{"compound": "additional tin atom in the amorphous AlN matrix", "system": "q = +1, average of the lowest-energy sites of the cells", "method": "r²SCAN", "remark": "a learned potential made the glass", "electrons lost by Sn according to Bader charge analysis [e]": 0.44, "total magnetic moment [Bohr magnetons]": 1}
{"compound": "rutile tin dioxide", "system": "native O interstitial, in the q = 0 charge state", "method": "r²SCAN", "Bader charge of one Sn atom 2.7 Å from the defect center [e]": 2.58, "O Bader charge averaged over 2 atoms located 2.8 Å from the center of the defect [e]": -1.29, "O Bader charge averaged over 4 atoms located 2.9 Å from the center of the defect [e]": -1.28, "Bader charge of one Sn atom 3.1 Å from the defect center [e]": 2.58, "Bader charge of one O atom 3.2 Å from the defect center [e]": -1.28, "Bader charge of one Sn atom 3.4 Å from the defect center [e]": 2.57}
{"compound": "orthorhombic TiSi2 (titanium disilicide)", "space_group": "Fddd, orthorhombic", "system": "Sn replacing Si", "method": "r²SCAN", "QTAIM atomic charge q(Sn) [e]": -0.29, "magnetic moment on the Sn atom [Bohr magnetons]": 0.0, "V_rel [Å3]": 10.5, "shortest Sn-Ti interatomic distance [angstrom]": 2.64, "shortest Sn-Si interatomic distance [angstrom]": 2.66}
{"compound": "α-cristobalite SiO2(101) surface with 4.9 Si-CH3 groups per nm²", "system": "Sn atom (in C4H12N2Sn, which has no bond to the surface; bonded to 2 N) of reacted Sn(NMe2)4 (split into C7H21N3Sn (with CH3 from the slab, with no bond to the surface) and C2H6N (on Si)), at a coverage of 0.61/nm²", "method": "r2SCAN on r2SCAN+rVV10 geometries", "remark": "other products may be lower", "ground-state Bader charge of Sn [e]": 1.14, "q_Bader(Sn) with the core hole (hole charge included) [e]": 1.50, "Bader electrons gained by the adsorbate upon core-hole creation (overestimates the charge transfer)": 0.12}
{"compound": "tetragonal Al1 N2 Ti1", "space_group": "I4_1/amd, tetragonal", "system": "Sn replacing Al, ordered phase of the alloy", "method": "r²SCAN", "QTAIM atomic charge q(Sn) [e]": 2.25, "magnetic moment on the Sn atom [Bohr magnetons]": 0.0, "V_rel [Å3]": 8.8, "shortest Sn-N interatomic distance [angstrom]": 2.07}
{"compound": "alpha-SnO", "space_group": "P4/nmm", "system": "In on Sn's site, charge -1, atom: Sn with 4 O at 2.18 to 2.26 Å, 3.6 Å from the defect", "method": "r²SCAN", "ground-state Bader charge of Sn [e]": 1.31, "Δq_Bader(Sn) relative to the pristine bulk [e]": -0.01}
{"compound": "bare Si(100) p(2×2) surface with tilted dimers", "system": "Sn atom (in Cl2Sn; bonded to 2 Cl, and to Si of the surface) of reacted SnCl4 (split into Cl2Sn (on Si) and 2 × Cl (on Si)), at a coverage of 0.85/nm²", "method": "r2SCAN on r2SCAN+rVV10 geometries", "remark": "other products may be lower; less sure, as electrons probably drifted into a level that the hole pulls down", "q_Bader(Sn) with the core hole (hole charge included) [e]": 0.89, "Bader electrons gained by the adsorbate upon core-hole creation (overestimates the charge transfer)": 0.79}
{"compound": "a-InGaZnO4 functionalized with OH at 6.9 groups/nm²", "system": "Sn atom (in C8H25N4Sn; bonded to 4 N, and to O of the surface) of reacted Sn(NMe2)4 (turned into C8H25N4Sn (with H from the slab, on Ga and O)), at a coverage of 0.86/nm²", "method": "r2SCAN on r2SCAN+rVV10 geometries", "remark": "one small patch, and a learned potential made the glass; the surface is metastable, as it has a lower form; other products may be lower", "ground-state Bader charge of Sn [e]": 2.21, "q_Bader(Sn) with the core hole (hole charge included) [e]": 2.40, "Bader electrons gained by the adsorbate upon core-hole creation (overestimates the charge transfer)": 0.20}
{"compound": "one tin atom on an unsupported 1H-MoSe2 monolayer with a pair of selenium vacancies stacked directly above one another in the two faces", "system": "as adsorbed", "method": "r2SCAN+rVV10", "electrons lost by Sn according to Bader charge analysis [e]": 0.44, "site-projected moment of Sn (Hirshfeld scheme) [Bohr magnetons]": 0.00, "total magnetic moment [Bohr magnetons]": 0, "nearest-neighbor Sn–Mo distance [angstrom]": 2.93}
{"compound": "Sn single atom on free-standing 1L h-BN with a 5-7-7-5 Stone-Wales defect", "system": "relaxed adsorption geometry, approach from above", "method": "r2SCAN+rVV10", "remark": "the atom heals the defect", "electrons lost by Sn according to Bader charge analysis [e]": 1.21, "site-projected moment of Sn (Hirshfeld scheme) [Bohr magnetons]": 0.00, "total magnetic moment [Bohr magnetons]": 0, "nearest-neighbor Sn–N distance [angstrom]": 2.06}
{"compound": "MoSi2", "space_group": "I4/mmm", "system": "Sn migration by the interstitial mechanism", "method": "r²SCAN", "Bader charge on Sn at the saddle point [e]": -0.53, "magnetic moment of Sn at the transition state [Bohr magnetons]": 0.0, "relaxation volume ΔV_rel at the transition state [Å3]": 34.0, "d_min(Sn-Si) at the TS [angstrom]": 2.39, "d_min(Sn-Mo) at the TS [angstrom]": 2.64}
{"compound": "additional tin atom in the amorphous Ru37Ta37N26 matrix", "system": "inserted into the largest voids, then relaxed, average over sites", "method": "r²SCAN", "remark": "a learned potential made the glass", "net Bader charge on Sn at the saddle point of the lowest-barrier jump [e]": 0.04, "volume assigned to tin by Bader partitioning at the transition state of the lowest-activation-energy hop [Å3]": 20.4, "local magnetic moment of Sn at the transition state of the lowest-barrier jump [Bohr magnetons]": 0.0, "shortest interatomic distance to Sn at the saddle point of the minimum-barrier jump [angstrom]": 2.40}
{"compound": "one Sn atom on free-standing graphene with a 21.8° tilt boundary of pentagons and heptagons", "system": "where it lands", "method": "r2SCAN+rVV10", "electrons lost by Sn according to Bader charge analysis [e]": 0.50, "nearest-neighbor Sn–C distance [angstrom]": 2.47}
{"compound": "cubic ZrN (zirconium nitride)", "space_group": "Fm-3m, cubic", "system": "Sn diffusing by the vacancy mechanism, substitutional on the N site, paired with V_N", "method": "r²SCAN", "Bader charge on Sn at the saddle point [e]": -1.50, "magnetic moment of Sn at the transition state [Bohr magnetons]": 0.0, "relaxation volume ΔV_rel at the transition state [Å3]": 31.7, "d_min(Sn-Zr) at the TS [angstrom]": 2.52, "d_min(Sn-N) at the TS [angstrom]": 3.12}
{"compound": "Sn atom occupying an Ta site in amorphous Ta50N32O18", "system": "arithmetic mean over sites", "method": "r²SCAN", "remark": "a learned potential made the glass", "electrons lost by Sn according to Bader charge analysis [e]": 0.38, "V_Bader(Sn) [Å3]": 17.1, "local magnetic moment of Sn [Bohr magnetons]": 0.0, "nearest-neighbour distance from Sn [angstrom]": 2.22}
{"compound": "wurtzite gallium nitride", "space_group": "P6_3mc, hexagonal", "system": "O replacing N complexed with Sn replacing Ga, charge 0, atom: Sn with 3 N at 2.14 Å and 1 O at 2.70 Å, part of the defect", "method": "r²SCAN", "ground-state Bader charge of Sn [e]": 1.18}
{"compound": "gaseous tris(dimethylamido)(methyl)tin (SnMe(NMe2)3)", "system": "Sn atom (bonded to 3 N and C), in the isolated-molecule limit", "method": "r2SCAN on r2SCAN+rVV10 geometries", "ground-state Bader charge of Sn [e]": 1.95, "q_Bader(Sn) with the core hole (hole charge included) [e]": 2.14}
{"compound": "hydroxylated (0001) surface of wurtzite ZnO with 5.6 bridging OH groups per nm²", "system": "Sn atom (in C6H18N3Sn; bonded to 3 N, and to 2 O of the surface) of the adsorbed product of the step O-H* + Sn(NMe2)4 → O-Sn(NMe2)3* + HNMe2, at a coverage of 0.92/nm²", "method": "r2SCAN on r2SCAN+rVV10 geometries", "remark": "the slab has an unscreened polarization field; the product may have lower forms", "ground-state Bader charge of Sn [e]": 2.27, "q_Bader(Sn) with the core hole (hole charge included) [e]": 2.49, "Bader electrons gained by the adsorbate upon core-hole creation (overestimates the charge transfer)": 0.35}
{"compound": "cubic GaSb (gallium antimonide)", "space_group": "F-43m, cubic", "system": "Sn_Sb at the (111) CTB, ortho-twin, in the -1 charge state", "method": "r²SCAN", "QTAIM charge of Sn in the site adjacent to the fault plane [e]": -0.03, "d_min(Sn–X) at the site nearest the fault plane, X = any neighboring atom [angstrom]": 2.604, "tin Bader net charge away from the fault (bulk-like site) [e]": -0.03, "nearest-neighbor distance of Sn far from the fault [angstrom]": 2.602}
{"compound": "lone Sn atom on a substrate-free pristine 1T-PtS2 single layer", "system": "as adsorbed", "method": "r2SCAN+rVV10", "electrons lost by Sn according to Bader charge analysis [e]": 0.93, "nearest-neighbor Sn–S distance [angstrom]": 2.65}
{"compound": "Sn single atom on free-standing 1H-phase MoS2 monolayer with one Nb dopant occupying one Mo site", "system": "as adsorbed", "method": "r2SCAN+rVV10", "electrons lost by Sn according to Bader charge analysis [e]": 0.77, "site-projected moment of Sn (Hirshfeld scheme) [Bohr magnetons]": 0.62, "total magnetic moment [Bohr magnetons]": 1, "nearest-neighbor Sn–S distance [angstrom]": 2.60}
{"compound": "GaAs", "space_group": "F-43m", "system": "Sn on As's site at the extrinsic stacking fault on (111), charge -1", "method": "r2SCAN (VASP)", "QTAIM charge of Sn in the site adjacent to the fault plane [e]": -0.1, "minimum Sn–Ga separation for the site nearest the fault plane [angstrom]": 2.531, "Sn off-site displacement (site nearest the fault plane) [angstrom]": 0.00, "tin Bader net charge away from the fault (bulk-like site) [e]": -0.1, "distance from Sn to its nearest Ga neighbor in the bulk-like region far from the fault [angstrom]": 2.531, "Sn off-site displacement (far from the fault plane) [angstrom]": 0.00}
{"compound": "an extra Sn atom in fluorosilicate glass (SiOF) with 7% F", "system": "charge +2, mean over cells' lowest sites", "method": "r²SCAN", "remark": "the glass is a bond-switching model", "electrons lost by Sn according to Bader charge analysis [e]": 1.60, "total magnetic moment [Bohr magnetons]": 0}
{"compound": "InN", "space_group": "P63mc", "system": "Sn on In's site at the I1 stacking fault on (0001), charge +1", "method": "r²SCAN", "QTAIM charge of Sn in the site adjacent to the fault plane [e]": 1.99, "d_min(Sn–X) at the site nearest the fault plane, X = any neighboring atom [angstrom]": 2.087, "tin Bader net charge away from the fault (bulk-like site) [e]": 2.00, "nearest-neighbor distance of Sn far from the fault [angstrom]": 2.087}
{"compound": "hexagonal SiC (silicon carbide)", "space_group": "P6_3mc, hexagonal", "system": "substitutional Sn on the Si site at the (5,3) triple Shockley stacking fault on the (0001) plane, 4H polytype, Zhdanov notation read towards the Si face, charge state 0", "method": "r2SCAN (VASP)", "QTAIM charge of Sn in the site adjacent to the fault plane [e]": 1.5, "minimum Sn–C separation for the site nearest the fault plane [angstrom]": 2.085, "Sn off-site displacement (site nearest the fault plane) [angstrom]": 0.00, "tin Bader net charge away from the fault (bulk-like site) [e]": 1.5, "distance from Sn to its nearest C neighbor in the bulk-like region far from the fault [angstrom]": 2.087, "Sn off-site displacement (far from the fault plane) [angstrom]": 0.00}
{"compound": "tetragonal TiAl3 (titanium trialuminide)", "space_group": "I4/mmm, tetragonal", "system": "Sn replacing Ti", "method": "r²SCAN", "QTAIM atomic charge q(Sn) [e]": -0.94, "magnetic moment on the Sn atom [Bohr magnetons]": 0.0, "V_rel [Å3]": 11.9, "shortest Sn-Al interatomic distance [angstrom]": 2.81}